Computed values

At the GW (G₀W₀@PBEsol) level, Mg3Sb2 [P-3m1] (-1.5% biaxial strain in the (0001) plane) shows a calculated lowest direct band-gap energy E_dir of 1.899 eV.